Computed values

AlBP2 (R3m), +1.6% strain along the [0001] axis, no transverse cell relaxation by DFT (PBEsol) → strain-induced change in total energy 3.447 meV per atom, σ_uniaxial (tensile > 0) 4.343 GPa
tetragonal strontium acetylide, +2% [110] uniaxial strain by r2SCAN meta-GGA → strain-induced change in total energy 2.053 meV per atom, σ_uniaxial (tensile > 0) 1.721 GPa
B3N2As (I-4m2), under biaxial strain of +0.8% in the (001) plane by GFN1-xTB (tight binding) → strain-induced change in total energy 1.845 meV per atom, ⟨σ_∥⟩ (tension positive) 4.417 GPa
ordered AlAs0.5Sb0.5 (P-4m2), +2.4% strain along the [001] axis, no transverse cell relaxation by DFT-LDA → strain-induced change in total energy 4.326 meV per atom, σ_uniaxial (tensile > 0) 2.276 GPa